DFT results

Crystal; Symmetry; Method; Formation energy per atom [eV/atom]
Mg11Sc4Si; P21/m; r2SCAN; -0.09